DFT-r2SCAN predicts that zirconium titanium silicide (ZrTi2Si) (space group Cmcm) has a bare intraband plasma frequency ħω_p of 3.16 eV, a minimum unscreened ħω_p over polarizations of 2.01 eV, a lowest-energy plasmon of 6.08 eV, a −ε1/ε2 at 633 nm of 0.02, a total solar absorptance of an opaque surface of 45 % and a visible light transmittance of a 10 nm film of 26 %.
DFT-r2SCAN predicts that the V-Rh-Ga compound VRhGa (space group P63/mmc) has a bare intraband plasma frequency ħω_p of 3.44 eV, a minimum unscreened ħω_p over polarizations of 1.79 eV, a lowest-energy plasmon of 14.52 eV, a −ε1/ε2 at 633 nm of 0.10, a total solar absorptance of an opaque surface of 39 % and a visible light transmittance of a 10 nm film of 17 %.